## ScPd2Zn3 (P6/mmm, no. 191)
LDA results
remark: doubtful: it includes the strain energy of another functional's geometry
formation energy: -0.6 eV per atom

## LuPd2Au2 (C2/m, no. 12)
PBEsol results
formation energy: -0.7 eV per atom

## wurtzite-stannite Cu2HgGeS4 (Pmn21, no. 31)
PBEsol results
formation energy: -0.3 eV per atom

## Ir3Ga2Al (P4/mmm, no. 123)
r2SCAN+SOC results
remark: doubtful: it includes the strain energy of another functional's geometry
formation energy: -0.6 eV per atom

## MoGeO2 (R-3m, no. 166)
BLYP results
remark: doubtful: it includes the strain energy of another functional's geometry
formation energy: -1.2 eV per atom

## Ag2Cu7 (R-3, no. 148)
LDA results
remark: doubtful: it includes the strain energy of another functional's geometry
formation energy: 0.1 eV per atom

## Ti5Ru6Sb (Immm, no. 71)
SevenNet-l3i5 (machine-learned potential) results
formation energy: -0.7 eV per atom

## MgNiO3 (R-3, no. 148)
TM results
formation energy: -1.6 eV per atom

## Sc2ZrPd3 (P4/mmm, no. 123)
r2SCAN results
formation energy: -0.8 eV per atom

## W2MoS4Te2 (Cm, no. 8)
r2SCAN+D3(BJ) results
formation energy: -0.7 eV per atom

## Tl8S2TeSe (P-1)
r2SCAN-L results
remark: doubtful: it includes the strain energy of another functional's geometry
formation energy: -0.4 eV per atom

## Pt2I3Br2Cl (P1, no. 1)
PET-OMat-S+D3(BJ) (machine-learned potential) results
formation energy: -0.5 eV per atom